Ti(C₆H₆)₂* → Ti(C₆H₆)* + C₆H₆* on C54-TiSi₂(111) (Si-terminated) with 5.5 I/nm² preadsorbed, 1.82 nm² cell by harmonic transition-state theory on RPBE//rev-vdW-DF2 (remark: DFT didn't follow the whole path; may be too fast, as any rise to the separated fragments isn't counted; the reactant is unbound in this method, so this means little) → log10(k1/s⁻¹), forward step, T = 200 °C 11.3, log10(k1/s⁻¹), forward step, T = 300 °C 11.6, log10(k1/s⁻¹), forward step, T = 400 °C 11.8
perovskite SrHfO₃ with 1 La_Sr and 1 Na_Sr substitutions in 8 formula units, lowest arrangement found, stress-free, space group Pm, pseudocubic axes a ≤ b ≤ c by LDA (remark: not checked against measurements) → lattice parameter a 4.026 Å, lattice parameter b 4.028 Å, lattice constant c 4.031 Å, volume per f.u. 65.36 Å3, mean metal–anion–metal bridging angle between octahedra 154.4 degrees, maximum absolute deviation of the lattice angles α, β, γ from 90° 0.6 degrees
clean In₀.₅Ga₀.₅As(110), recoil ejection of In from the surface, kick 25° from the outward normal at a random open azimuth to the In atom, which has 3 In-As bonds to the surface and lies 0.71 Å below the highest atom, 1.46 nm² cell at 0 K, one trajectory after a recoil of 6.46 eV by r²SCAN molecular dynamics → surface-normal KE of In (t = 19.12 fs) 4.75 eV, surface-normal KE of In (t = 37.14 fs) 3.77 eV, surface-normal KE of In (t = 57.15 fs) 3.15 eV, surface-normal KE of In (t = 82.14 fs) 2.76 eV, surface-normal KE of In (t = 104.88 fs) 2.38 eV, surface-normal KE of In (t = 129.34 fs) 1.99 eV
HfF₄(1̄11) surface, reaction Hf* + 4 F* + 4 CH4(g) → Hf vacancy + Hf(CH3)4(g) + 4 HF(g) at a top Hf atom (originally bonded to 6 F), 1.78 nm² cell by HSE06-D3(BJ)//r²SCAN+rVV10 (remark: r2SCAN+rVV10 missed its lab check on which materials etch) → overall reaction energy, normalized per atom removed 12.14 eV
monoclinic ZrO₂, Ta at the Zr position neighboring Mg at the Zr position, charge -2, spin 1/2, about C1 symmetry, nucleus: Zr with 7 O at 2.07 to 2.26 Å, 3.47 Å from the atom with the most spin by HSE06 (remark: hardly checked against measurements for such a metal; the isotropic part lacks core polarization) → anisotropic component (A∥ − A_iso)/2 of the ⁹¹Zr hyperfine tensor -0.56 MHz
gaseous C2HF5, name: pentafluoroethane by G0W0@ωB97X-D3(BJ)//ωB97X-D3(BJ) → ionisation energy of occupied level 7, counted from the highest, degenerate levels grouped 19.8 eV, ionisation energy of occupied level 8, counted from the highest, degenerate levels grouped 19.9 eV
regular O atom (as a self-trapping site) near the interface of amorphous Al2O3 on amorphous InGa3Zn2O8, 3.8 Å into the amorphous Al2O3 from interface 2, at a site bonded to 2 Al by HSE06 (remark: one site in one model) → net spin magnetic moment in charge state +1 1 Bohr magnetons, largest Hirshfeld-projected spin on any one atom, an O atom, charge state +1 0.78 Bohr magnetons
Si vacancy defect near the (111) Si/SiO₂ interface, 1.5 Å into the Si from interface 2, at a site bonded to 4 Si, Fermi level at the VBM of Si, against Si by HISS (remark: one site in one model; the defect moves or rebonds away from this site; not checked against measurements) → defect formation energy E_f for q = +2 4.05 eV, defect formation energy E_f for q = +1 3.73 eV
Si(100)-(2×1) with 0.5 ML NH₂ and 0.5 ML H (one of each on every dimer, NH₂ all on one side of the row), band of the Si-N stretch of NH2 bonded to Si (4 modes per cell) at the reacting site before the step N-H* + MoO2Cl2 → N-MoO2Cl* + HCl, 1.2 nm² cell by PBEsol (remark: not checked against measurements; rough, from few k-points) → IIR per cell (in-plane, x + y) 130 km/mol
adsorbate-free Ag(111) surface, ordered monolayer of the alkyne C20H38 (R-C≡CH → RCC* + ½ H2, R = octadecyl), 4.63 molecules per nm², 1 per cell by optB88-vdW on rev-vdW-DF2 geometries (remark: not checked against measurements; noisy by about 0.05 eV) → surface work function prior to functionalisation 4.78 eV
octafluorocyclobutane adsorbed on hydroxylated monoclinic HfO2(001), with 7.6 bridging OH per nm², coverage 0.95 per nm², intact by r²SCAN+rVV10 (remark: not checked against measurements) → adsorption energy (negative if bound) -0.51 eV
ordered AlSb₀.₅As₀.₅ in P4̄m2, tetragonal, Nb at the Al position, an ordered alloy, in the growth that favours it most, with chemical potentials relative to the elements of -0.81 eV for Nb and -0.37 eV for Al by r²SCAN+rVV10 with HSE06 band edges (remark: not checked against measurements) → formation energy in the +2 charge state with the Fermi level at the valence band maximum 2.07 eV, formation energy in the +1 charge state with the Fermi level at the valence band maximum 2.07 eV, formation energy in the 0 charge state with the Fermi level at the valence band maximum 2.50 eV, formation energy in the -1 charge state with the Fermi level at the valence band maximum 4.12 eV, ΔHf (EF = E_VBM + Eg/2) 2.50 eV
Hf₀.₅Zr₀.₅O₂:Lu (Pca2₁, 6.25% cation-site substitution, 1.56% of O sites vacant for charge balance), (111) film at -2% biaxial strain, one quasi-random Hf15Zr15Lu2O63 cell, uniform polarization reversal with oxygen crossing the cation planes, through Pbcm by r²SCAN+rVV10 → VTS per cation 32.43 Å3, calculated E_gap (at the transition state) 3.60 eV
MgZn3Se4 in P-43m, Bi on Mg's site, an ordered alloy, with the pure elements as reservoirs by rev-vdW-DF2 with HSE06 band edges (remark: not checked against measurements) → ΔHf (EF = E_VBM + Eg/2) 3.01 eV, ground-state defect charge for EF − EV = Eg/2 1 e
SiHCl* dissociation to SiCl* and H* on Mo/Si-terminated t-MoSi₂(110) by rev-vdW-DF2 (remark: this method missed its lab check; no saddle was found on the path; the top lies below the separated reactants or products) → maximum energy along the proposed reaction path, relative to the adsorbed reactant 0.04 eV
reaction (EtCp)* → cyclo[C(CHCH3)CHCHCHCH]* + H* on Ni/Si-terminated NiSi(010) (axes b < a < c) by rev-vdW-DF2 (remark: not checked against measurements) → reaction energy for separately adsorbed reactants and products -0.48 eV